| crystal | symmetry | theory | ρ [g/cm3] | mean nearest-neighbor separation [Å] | length of lattice vector a [Å] | unit-cell parameter b [Å] | c-axis length [Å] | mean distance between the titanium site and the 2 closest atoms [Å] |
|---|---|---|---|---|---|---|---|---|
| TiZrS3O | Amm2, No. 38 | PBE | 3.765 | 2.265 | 3.397 | 8.609 | 7.579 | 2.009 |